C₂₆H₁₉N₃O₆ [C2] by r²SCAN+rVV10 → energy separation ΔE to the next valence band 0.27 eV
Au1 O8 Rh1 S2 [C2/m] by r2SCAN → energy separation ΔE to the next valence band 0.26 eV
Be1 Cs2 O2 [C2/m] by r2SCAN → energy separation ΔE to the next valence band 0.01 eV
lithium strontium germanate (Li₂SrGeO₄) [P3₁21] by r2SCAN → energy separation ΔE to the next valence band 0.00 eV
Nd3Si2S8I [C2/c] by r2SCAN → energy separation ΔE to the next valence band 0.05 eV
ordered Rb₀.₅K₀.₅InI₂ [P2/m] by r²SCAN+rVV10 → energy separation ΔE to the next valence band 0.14 eV
K2 O6 Po1 Te1 [Fm3̄m] by r2SCAN → energy separation ΔE to the next valence band 0.26 eV
C₁₀H₁₇N₃O₅S [P2₁] by r²SCAN+rVV10 → energy separation ΔE to the next valence band 0.00 eV